DFT results

Al4NP2As in Pmm2 / DFT (PBEsol) (remark: doubtful) / electron effective mass: 0.21 m_e
Ba2Bi2O5 in No. 14, +1.5% uniaxial strain along [010], other dimensions held / DFT (r2SCAN) / electron effective mass: 0.58 m_e
Hf3NbCu4 in No. 123 / MACE-MPA-0 (machine-learned potential) / bulk modulus: 126 GPa
Pb2CdSnS4 in P4mm, +1.5% biaxial strain in the (001) plane, other dimensions held / DFT (r2SCAN) / energy relative to the unstrained cell: 4.489 meV/atom / mean in-plane stress, positive in tension: 1.996 GPa
B19 VPt / DFT (PBEsol) / transverse speed of sound in a polycrystal: 2.959 km/s / elastic Debye temperature: 410.0 K
Ag2MnSiS4 in No. 121, spins 120° spiral / LDA+U / magnetic moment: 0.00 μB/atom
hexaiodobenzene (C6I6) / HSE06+D3 / electron effective mass: 0.63 m_e
ordered Ge1.5Si1.5C in No. 6 / AM05 / density of states within about 0.2 eV of the Fermi level: 0.162 states/eV per atom
Zr2Sn in No. 129 / hybrid DFT (HSE06) (remark: doubtful: it includes the strain energy of another functional's geometry) / formation energy: -0.53 eV/atom
Ag2HgSnS2Se2 in No. 8 / DFT (PBEsol) (remark: doubtful) / extinction coefficient at 589 nm: 1.018
Pb2Cd2S3Se in No. 123 / BEEF-vdW / density of states within about 0.2 eV of the Fermi level: 0.132 states/eV per atom
Sr5BiPO2 in No. 8, on the lattice of Ba5BiPO2 / DFT-LDA / theoretical band gap: 0.49 eV
C10H8N2S2 in No. 14 / HSE06+D3 / lattice constant a: 8.143 Å / lattice constant b: 6.518 Å / lattice constant c: 9.800 Å / density: 1.518 g/cm³ / mean distance to the nearest neighbour: 1.236 Å / β of the conventional cell: 112.1 °
WMoO6 in Cmmm / MACE-MPA-0 (machine-learned potential) (remark: without LO-TO splitting) / highest zone-center phonon: 988 cm-1
Hf2FeCo6 in No. 12, +3% biaxial strain in the (010) plane / PBEsol+SOC / theoretical band gap: 0.00 eV
CoNiSi2 in No. 11 / r2SCAN+rVV10 / density of states within about 0.2 eV of the Fermi level: 0.218 states/eV per atom / spin polarisation near the Fermi level: -20.68 % / largest spin moment on one atom: 0.581 μB